Calculated properties

## SrTi7Ta8C16 (P-1), (132) surface
r2SCAN meta-GGA results
surface energy: 1.30 J/m^2

## full-Heusler Co2TiGa, (110) slab, slab: large
r2SCAN meta-GGA results
r²SCAN ΔE_ads(O): -1.89 eV

## PrFeSi2 (Cmcm, No. 63)
r2SCAN meta-GGA results
formation enthalpy: -0.57 eV/atom

## RbBi4Se7 (C2/m, No. 12), (001) slab
r2SCAN meta-GGA results
surface energy: 0.28 J/m^2

## Zr2ZnN (Cmcm, No. 63)
r2SCAN meta-GGA results
net magnetic moment μ: 0.00 Bohr magnetons per atom

## pseudobrookite Fe2TiO5
r2SCAN meta-GGA results
highest magnetic moment on any atom: 3.77 Bohr magnetons
μ0M: 0.00 T
FM stabilisation energy against the most favourable competing order: -183 meV per magnetic atom

## LaCuSn (P63/mmc, No. 194), (11-24) slab
r2SCAN meta-GGA results
electron work function: 3.58 eV

## Sr3Ga2O6 (R-3, No. 148)
G0W0 with spin-orbit coupling results
theoretical bandgap energy: 5.29 eV

## HgGa4As4S (R3m, No. 160)
DD-RSH-CAM with spin-orbit coupling results
offset of the lowest direct gap above the band gap calculated with DD-RSH-CAM: 0.00 eV

## o-MoRuP
r2SCAN meta-GGA results
formation enthalpy: -0.56 eV/atom

## Co3Ga2Al2 (R-3m, No. 166)
r2SCAN meta-GGA results
formation enthalpy: -0.30 eV/atom

## TbMgSb (P4/nmm)
r2SCAN+rVV10 results
remark: 4f moments left out
net magnetic moment μ: 0.00 Bohr magnetons per atom